Calculated properties

compound; space group; case; theory; remark; result
BiIn₃Se₆; #11; -; HSE12; -; computed bandgap 2.06 eV
Zr₅C₄N; #71; (010) surface plane, 9.3 Å thick layer; r2SCAN+D3(BJ)-ATM; -; work function 3.42 eV
CaPd4Sn2; I4/mcm; Cu substituting for Pd, 1 in 16; r2SCAN; -; "unit-cell edge length a 8.007 Å; lattice constant c 8.513 Å; mean dopant-site bond length (CN = 11) 2.861 Å; change in average atomic volume -0.459 %"
Sc₃Ru₂Au; #123; point defect Au_Ru×, 24-atom cell, μi = μi(pure element); r2SCAN; -; E_form -0.25 eV
Au₂In; #140; (101) surface plane, 6.8 Å thick layer; HSE06; -; work function 4.46 eV
AgCu₉; #123; (110) surface plane, 3.7 Å thick layer; r2SCAN; -; "mean nearest-neighbour (NN) spacing 2.451 Å; film thickness measured between the outermost atomic centers 2.138 Å; shortest interatomic distance 2.416 Å"
MgNiO3; R-3; -; GW (G₀W₀@r2SCAN); -; "computed largest energy gap near the Fermi level 2.811 eV; computed ε(lowest unoccupied) − ε(highest occupied) 2.811 eV"
ordered Li₃As₀.₅Sb₀.₅; #187; -; r2SCAN; -; computed minimum vertical band gap 2.157 eV
Cs3K2AgSb2; R-3m; -; PBEsol; -; "GH 8.19 GPa; isotropic Young's modulus in the Voigt–Reuss–Hill (VRH) scheme 20.88 GPa; elastic stiffness constant C11 30.14 GPa; elastic stiffness constant C12 10.59 GPa; elastic stiffness constant C13 4.71 GPa"
anticotunnite Li₂S; -; (010) surface plane, 7.5 Å thick layer; SevenNet-0+D3(BJ) (machine-learned potential); -; surface energy 0.83 J m-2
WPd₃; #59; (100) surface plane, 6.8 Å thick layer; r2SCAN; -; surface energy 2.05 J m-2
CsLaTe₂; #160; (112̄0) surface plane, 11.7 Å thick layer; HSE06; -; IP 4.49 eV
PtNi₈; #139; -; r2SCAN; -; "elastic stiffness constant C13 177.3 GPa; elastic stiffness constant C33 309.1 GPa; elastic stiffness constant C44 136.0 GPa; largest local magnetic moment (spin contribution) 0.846 Bohr magnetons; Poisson's ratio (Hill) 0.301; polycrystalline longitudinal elastic wave velocity vl 5.702 km s⁻¹"
Zr2Se3Te; C2/m; sheet, 1 layer; r2SCAN+D3(BJ); -; E_form -1.35 eV atom⁻¹
SrO; -; thin film exposing the (101̄1) face, thickness: approx. 15 Å; HSE12; -; computed bandgap 3.43 eV
ordered AlP₀.₂₅As₀.₃₇₅Sb₀.₃₇₅; #8; point defect V_As× (site 2 of 3), 32 atoms/cell; PBEsol; doubtful; "M_tot per cell 0.110 Bohr magnetons; largest local magnetic moment (spin contribution) 0.021 Bohr magnetons"